Calculated properties

La2YSbP (space group Pmc21)
functional: HSE06
average DOS within approximately ±0.4 eV of the Fermi level: 0.589 states/eV per atom